amorphous multicomponent oxide with In, Ga and Zn cations in a mole ratio of 1:1:4, O atom (bonded to 1 In, 1 Ga and 1 Zn; 3.24 Å from the defect) at an O vacancy holding two H (charge +2; as one H on metal and a hydroxyl; the missing O was bonded to 1 In, 1 Ga and 2 Zn; nearest metals Ga at 1.9 Å, Zn at 2.0 Å, In at 2.6 Å, Ga at 3.3 Å and Zn at 3.5 Å) by LAK on r2SCAN geometries (remark: such values missed their lab check; a learned potential made the glass; the structure isn't a minimum in HSE06) => C_Q (e²qQ/h) of ¹⁷O 4.64 MHz
amorphous multicomponent oxide with In, Ga and Zn cations in a mole ratio of 5:1:3, O atom (bonded to 2 In and 2 Zn; 2.79 Å from the defect) at an O vacancy holding one H (charge -1; as H on metal; the missing O was bonded to 2 In, 1 Ga and 1 Zn; nearest metals Ga at 1.8 Å, In at 2.1 Å, In at 2.2 Å, Zn at 2.2 Å and In at 3.5 Å) by HSE06 on r2SCAN geometries (remark: such values missed their lab check; a learned potential made the glass; it may ionize in a larger cell; metals trap two of the electrons, and in HSE06 such forms are almost never as stable as charge +1) => C_Q (e²qQ/h) of ¹⁷O 4.28 MHz